- YRu$_{2}$BP in Cmcm: GGA-PBEsol compression modulus 200 GPa
- La$_{2}$CuSi$_{2}$ in C2/m: PET-OMAD-S (machine-learned potential) compression modulus 74 GPa
- KYSiSe4 in P21: MACE-MPA-0 (machine-learned potential) compression modulus 22 GPa
- Ba$_{2}$Sr$_{2}$N$_{2}$FBr in P2/m: SevenNet-0+D3(BJ) (machine-learned potential) compression modulus 48 GPa